Computed values

| Compound | Symmetry | System | Theory | Remark | Result |
|---|---|---|---|---|---|
| Ba2PdGe3 | No. 191 | element: Pd | r2SCAN | - | surface energy of the most stable facet and termination 0.57 J m⁻²; work function Φ for the most stable facet and termination 2.60 eV; top-view Pd coverage of the most stable facet 8 % |
| scheelite-type BaWO4 | I41/a | - | DD-RSH-CAM with spin-orbit coupling | - | calculated energy band gap 8.22 eV |
| Ge2Ru2O9 | No. 8 | - | r2SCAN+rVV10 | - | maximum magnetic moment on an individual atom 1.08 Bohr magnetons; μ0M 0.00 T; energetic preference for ferromagnetism over the lowest-lying alternative ordering -145 meV per magnetic atom |
| perovskite SrGeO3 | - | ion: H, by: interstitial, directions: 3 | a search for hops corrected in HSE06 (with a learned potential, which alone relaxed some or all structures) | - | energy barrier for interstitial hydrogen migration in three dimensions with the HSE06 hybrid functional 0.30 eV |
| Zr2CdC | No. 194 | - | the RPA on formation and cohesion (on r2SCAN's orbitals) | - | RPA atomization energy per atom 5.62 eV/atom |
| Ta2Ni21B6 | No. 225 | - | r2SCAN | - | modulus of rigidity 101 GPa; elastic modulus 267 GPa |
| TiFeOs2Al2 | No. 164 | (10-10) facet | r2SCAN | - | surface energy per unit area 2.75 J m⁻² |
| Y2Mg2Si2Te | R-3m | (01-18) surface | r2SCAN+rVV10 | - | surface energy per unit area 0.91 J m⁻² |
| Ba6SrCuSn8O24 | No. 8 | - | r2SCANh | the magnetic order is undecided | maximum magnetic moment on an individual atom 0.68 Bohr magnetons |
| CaLaAlTiO6 | No. 7 | - | HSE06 | - | calculated energy band gap 4.79 eV |
| Ba2HfTiO6 | No. 225 | O vacancy defect | the study of a defect (r2SCAN, against HSE06's band edges) | - | formation energy of V_O at midgap in the O-poor limit -1.89 eV |
| W2AlB2 | Pmmn | - | r2SCAN | - | D_calc 12.50 g/cc; energy above the convex hull of competing phases 9 meV per atom; crystal binding energy relative to isolated atoms 6.72 eV/atom; total DOS at the Fermi energy 0.23 per eV per atom |